formula & symmetry & system & method & remark & result \\
\hline
the Si vacancy on Hf/Si-terminated C49 HfSi2(001) & - & ideal cut & DFT-r2SCAN & not checked against measurements; this ideal face wouldn't be stable in equilibrium & Vineyard hopping prefactor ν, [100] direction 21 THz; TS imaginary frequency, magnitude, [100] direction 3.8 THz \\
the gas-phase reaction GeMe3(OEt) → GeMe3 + OEt & - & - & a collision-limit estimate on ωB97M(2)//PBE0-D3(BJ) & not checked against measurements & log10 of an upper bound on the high-pressure rate constant in s⁻¹ at 200 °C -24.3; log10 of an upper bound on the high-pressure rate constant in s⁻¹ at 300 °C -16.6; log10 of an upper bound on the high-pressure rate constant in s⁻¹ at 400 °C -11.2 \\
an isolated pair of neutral Fe and W atoms & - & lowest electronic state found, relative to the separate atoms & scalar-relativistic PBE0 & not checked against measurements & energy relative to the separated atoms at R = 0.7 Å 685.0 eV; energy relative to the separated atoms at R = 0.8 Å 378.2 eV; energy relative to the separated atoms at R = 0.9 Å 215.0 eV \\
interfacial C in the Cu(111)/N-TiN(111) coincidence interface (N-terminated TiN) & - & one solute atom per 0.66 nm², matched at 4:3 surface cells, rotated by 30°, TiN strained by -2.4% and -2.4% & DFT-PBEsol & the same calculation in r2SCAN missed its lab check; an idealized interface, with no sites tried inside the TiN & effect of solute on work of separation, per solute atom, Rice-Wang (positive = cohesion-enhancing, negative = embrittling), TiN-side fracture surface carrying the solute -2.70 eV \\
ZrO$_2$ in the polar orthorhombic Pca2_1 structure with La replacing 6.25% of the cations and O vacancies on 1.56% (compensating) and 1.56% (uncompensated) of the O sites & - & stress-free, one quasi-random Zr30La2O62 cell, uniform polarization reversal with oxygen crossing the cation planes, through Pbcm & r2SCAN+rVV10 & not checked against measurements; an electronic state is unsure; a structure wasn't relaxed in its final electronic state; sensitive to the k-mesh or electronic state & polarization switching barrier 104.8 meV per formula unit; reaction energy of polarization switching, E$_{final}$ − E$_{initial}$, without dopant rearrangement -0.1 meV per formula unit \\
CuAl2 & I4/mcm & free-standing 3 nm thick (101) film, 48 atomic layers, both faces Al-terminated and cut 0.34 Å above the next Cu layer, 300 K, current along [010] & PBEsol on rescaled r2SCAN geometries & not checked against measurements & ballistic conductance divided by width (G$_b$/W) 22.9 G₀/nm; conductance per unit cross-section in the ballistic limit 0.590 ×10¹⁵ S/m²; conductance per unit cross section relative to bulk in the ballistic limit 0.618; σ/σ$_{bulk}$ in the constant relaxation time approximation with τ = τ$_{bulk}$ 0.396 \\
zinc-blende InP & F-43m & Li replacing In & DD-RSH-CAM & may be too deep & transition level ε(2-/-) measured from the VBM 0.44 eV; transition level ε(2-/-) measured down from the CBM 1.01 eV \\
Ir(C$_2$H$_4$)(CO)$_3$ on Al/Ir-terminated IrAl(110) & - & - & rev-vdW-DF2 & - & net adsorbate charge (Bader partitioning of the electron density) -1.06 e; work function change upon adsorption at one adsorbate per 1.02 nm² 0.03 eV; largest harmonic frequency of the adsorbed species 3138 cm⁻¹ \\
reaction CH$_2$* → CH* + H* on Ir(111) precovered with 7.8 CH per nm² & - & 1.03 nm² cell & rev-vdW-DF2 & this method missed its lab check on clean surfaces' barriers & activation energy (E$_a$) relative to the adsorbed reactant state 0.28 eV; E$_a$ of the reverse step, with the products adsorbed apart as the reference 0.53 eV \\
excess Al atom in non-crystalline TiSi & - & relaxed from the largest voids, mean over sites & PBEsol on r2SCAN geometries & the same calculation in r2SCAN missed its lab check; a learned potential made the glass; other atoms move most in some hops; some hops don't start from their lowest state; single hops understate the barrier to diffusion & E$_m$ of the easiest single hop 1.00 eV; E$_{sol}$ at the saddle point of the easiest hop, referenced to bulk Al 1.59 eV \\
elementary step HCO* + * → CO* + H* on Ru(0001) & - & - & RPBE//rev-vdW-DF2 & no saddle, as the path falls straight to the products & E$_{max}$(proposed path) − E(adsorbed reactant) 0.00 eV \\
gas-phase dissociation MoO2(acac)2 → MoO(acac)2 + O & - & acac: acetylacetonato & B2GP-PLYP-D3(BJ)//ωB97X-D3(BJ) & not checked against measurements & bond dissociation energy (BDE) at 0 K 5.73 eV \\
layered hexagonal (held flat) Al0.67Sc0.33N with B on 16.7% of the cation sites & - & clamped to the wurtzite phase's (0001) plane at 0% biaxial strain, one quasi-random Al24Sc16B8N48 cell & HSE06 on r2SCAN+rVV10 geometries & not checked against measurements & energy difference from the wurtzite film, E − E$_{film}$(wurtzite) 209.7 meV per formula unit \\
monoclinic HfO2 & P21/c & La on Hf's site, net spin 1 μB at charge 0 and 0 μB at charge -1 & DFT-HSE06 & - & transition level ε(-/0) measured from the VBM 0.76 eV; transition level ε(-/0) measured down from the CBM 4.96 eV \\
MoOF$_4$···Si(NH$_2$)$_4$ reactant complex on the gas-phase pathway to MoO(NH$_2$)F$_3$ + SiF(NH$_2$)$_3$ & - & singlet; second reactant: a molecular model of an amino group; surface modeled: silicon nitride & ωB97X-D3(BJ) & - & Si-F bond distance (bond that forms during the reaction) 3.10 angstrom; Mayer bond order of the Si–F bond formed in the reaction 0.02 \\
*Al(C$_2$H$_5$)F → *Al(C$_2$H$_5$) + *F on Al$_3$Ti(110) (Al-terminated) & - & - & RPBE//rev-vdW-DF2 & - & activation energy (E$_a$) relative to the adsorbed reactant state 0.48 eV \\
interstitial O in amorphous In-Ga-Zn oxide (In:Ga:Zn = 3:1:2) & - & at a site where it rests at charge 0 as a peroxide ion, with O bonded to Ga at 1.86 Å, In at 2.27 Å, and O bonded to Zn at 2.02 Å, In at 2.32 Å & HISS & a learned potential made the glass; not checked against measurements, and a related check on crystals missed; one site in one model & transition level ε(2-/0) measured down from the CBM 0.85 eV; transition level ε(2-/0) measured from the VBM 2.37 eV \\
diffusion of the Al self-interstitial along the Σ7 (321)[-111] symmetric tilt grain boundary in CsCl-type NiAl & - & - & RPBE & not checked against measurements; a path might leave an antisite behind; may depend on the cell's width & migration barrier along [1-45] 1.20 eV \\
an extra Cu atom in amorphous Si3N4 & - & mean over cells' lowest sites & PBEsol on r2SCAN geometries & not checked against measurements; a learned potential made the glass; the guest binds to a flaw of the glass in some cells; inside a band & transition level ε(+/2+) measured from the VBM -0.25 eV \\
single-silanol-terminated (101) surface of α-cristobalite SiO$_2$ with a hydroxyl density of 4.9 nm⁻² & - & etch step (*O)3Si(CF3) + HF(g) → (*O)3SiF + CHF3(g) (HF replacing CF3), 1.63 nm² cell & HSE06-D3(BJ)//r2SCAN+rVV10 with a ωB97M-V cluster correction & not checked against measurements & energy change on adsorption of the intact reactant (negative if bound) -0.67 eV; energy of the separated products relative to the separated reactants -1.82 eV; reaction energy from separated reactants to adsorbed products -2.07 eV; desorption energy of the gas-phase product 0.25 eV \\
Ta((CH3)3CNH2)(NH2) adsorbed on N-terminated ε-TaN(10-11) & - & - & rev-vdW-DF2 & - & closest Ta(ads)–N(surf) contact 2.03 angstrom; shortest Ta_ads–Ta_surf distance 2.83 angstrom; closest N(ads)–Ta(surf) contact 2.42 angstrom; d(C–C) in the adsorbate 1.53 angstrom; length of the longest Ta-N bond within the adsorbed species 2.30 angstrom; internal C-N bond length of the adsorbate 1.51 angstrom \\
SiC & P6$_3$mc & single-layer Shockley stacking fault, (3,1) in Zhdanov's notation, in the (0001) plane, 4H polytype, Zhdanov numbers counted towards the Si face, under 3% compressive strain along the plane's normal, counting the work against that constant stress & HSE06 on r2SCAN geometries & not checked against measurements & planar fault energy 17.8 mJ/m² \\
coincidence interface of Mo(110) with N-terminated TiN(111) & - & matched at 14:13 surface cells, rotated by 0.8°, TiN strained by 0.2% and -2.7% & DFT-PBEsol & the same calculation in r2SCAN missed its lab check; an idealized interface & work of adhesion (W$_{adh}$) 5.73 J m⁻²; work of separation along the original interface plane, each face keeping its interfacial atoms 6.21 J m⁻² \\
Nb + Mo system (two neutral atoms in free space) & - & lowest electronic state found, spin-unrestricted & scalar-relativistic r2SCAN & - & ⟨S^2⟩ at 1.3 Å separation 0.75; ⟨S^2⟩ at 1.4 Å separation 0.75; ⟨S^2⟩ at 1.5 Å separation 0.75; ⟨S^2⟩ at 1.6 Å separation 0.75; ⟨S^2⟩ at 1.8 Å separation 0.76; ⟨S^2⟩ at 2 Å separation 1.74 \\
O vacancy with added H near the interface of orthorhombic Hf0.5Zr0.5O2(100) on amorphous SiO2 & - & 0.3 Å into the orthorhombic Hf0.5Zr0.5O2 from interface 1 & DFT-HSE06 & one site in one model; this method missed its lab check & isotropic 91Zr hyperfine splitting constant of the atom bearing the most spin density, in the 0 charge state 94.9 MHz \\
a-InGaZnO$_4$ obtained at a quenching rate of 3 K ps⁻¹ & - & Zn atom (bonded to 4 O; 2.58 Å from the defect) at interstitial H (charge +1; as a hydroxyl; nearest metals Zn at 2.6 Å, Ga at 2.6 Å, Zn at 2.7 Å, In at 2.8 Å and In at 3.2 Å) & DFT-r2SCAN & such values missed their lab check; a learned potential made the glass; includes a lasting rearrangement of the glass; the sign means little, as η is near 1 & QCC C_Q for Zn-67 -24.1 MHz; η$_Q$ 0.98 \\
the reaction CH3C(C)O* → CH3CC* + O* on Ru/Si-terminated CsCl-type RuSi(110) & - & - & rev-vdW-DF2 & this method missed its lab check; the barrier may be far too high, as the path may not begin at the reactant's lowest pose & activation energy (E$_a$) relative to the adsorbed reactant state 0.78 eV \\
bare Mo(110) & - & surface Mo atom (bonded to 10 Mo, and to Cl and Ti of the adsorbate; level with the adsorbate-free surface's top heavy atom; one of 4 alike) beside reacted TiCl4 (split into Cl2Ti (on Mo) and 2 × Cl (on Mo)), coverage 0.89 per nm² & r2SCAN on r2SCAN+rVV10 geometries & other products may be lower & ground-state QTAIM charge of Mo 0.00 e; final-state Bader charge of Mo, including the core-hole charge -0.44 e; highest minus lowest initial-state Mo 3d5/2 core-level shift (CLS) among like atoms 0.30 eV \\
unpassivated silicon (100) in the p(2×2) tilted-dimer structure & - & surface Si atom (bonded to 3 Si, and to C of the adsorbate; 0.4 Å below the adsorbate-free surface's top heavy atom) beside intact adsorbed acetic acid, coverage 0.85 per nm² & PBEsol ΔSCF on r2SCAN+rVV10 geometries & - & Si 2p3/2 binding energy (referenced to the vacuum level of the adsorbate-free surface, calibrated to one measured line) 104.24 eV; Si 2p3/2 relative binding energy (substrate line set to zero) -0.10 eV \\
Ta & Im-3m & isolated [111] wire in vacuum, 0.49 nm in diameter,, 3 atoms per repeat, 300 K, current along the wire & DFT-r2SCAN & not checked against measurements; magnetic here, unlike the bulk, perhaps spuriously; functionals differ widely on its moments; another spin state competes & conductance in the ballistic limit 3.50 G₀; conductance per unit cross-section in the ballistic limit 1.43 ×10¹⁵ S/m²; conductance per unit cross section relative to bulk in the ballistic limit 0.838; σ/σ$_{bulk}$ in the constant relaxation time approximation with τ = τ$_{bulk}$ 0.906; G↑/(G↑ + G↓) in the ballistic limit (↑ = majority spin) 57 % \\
MgO & Fm-3m & Cu interstitial & DFT-HSE06 & a lower state may be missing; this method missed its lab check on levels & zero-phonon line for electron capture in charge state +2 5.55 eV; d$_{FC}$ (electron capture, initial charge state +2) 1.31 eV; average phonon energy ⟨ħω⟩ for electron trapping at a defect of charge +2 78 meV; lower bound on the electron–phonon coupling strength (Huang–Rhys S) for electron capture at defect charge +2 16.8; configuration-coordinate crossing-point barrier for electron capture by the +2 charge state 3.42 eV; PL peak position for radiative electron capture by the +2 charge state 4.23 eV \\
F + Cs system (two neutral atoms in free space) & - & lowest electronic state found, head-on collision, by centre-of-mass energy & scalar-relativistic Hartree-Fock & not checked against measurements & minimum interatomic separation R$_{min}$ in a collision at 1000 eV 0.4941 angstrom; minimum interatomic separation R$_{min}$ in a collision at 3000 eV 0.3258 angstrom \\